Simulation summary

Calculations on interstitial nitrogen at the coincidence boundary between IrAl(110) and the Ta-terminated (0001) surface of WC-type TaN (most stable interstitial site, one solute atom per 1.14 nm², matched at 9:16 surface cells, rotated by 5.9°, TaN strained by -0.4% and -4.2%) with r2SCAN (remark: not checked against measurements; an idealized interface, with no sites tried inside the TaN) yield a ΔE for moving the solute from an interstitial site in bulk IrAl to the segregation site (negative = downhill) of -3.92 eV.
With PBEsol, we obtain for the Σ3 [11̄0](112) symmetric tilt grain boundary in IrAl of CsCl type, doped with N on an interstitial site (one solute atom per 0.88 nm²) (remark: not checked against measurements) a most negative segregation energy from an interstitial site in bulk IrAl (negative if segregation is favoured) of -1.96 eV.
With RPBE, we obtain for interstitial O at the metastable form of the coincidence interface of IrAl(110) with O-terminated α-quartz SiO2(0001) (one solute atom per 1.27 nm², matched at 10:6 surface cells, rotated by 0°, SiO2 strained by 1.4% and -0.6%) (remark: not checked against measurements; an idealized interface, with no sites tried inside the SiO2; the partner has distorted; the clean interface may be only metastable) a most negative segregation energy from an interstitial site in bulk IrAl (negative if segregation is favoured) of -3.48 eV.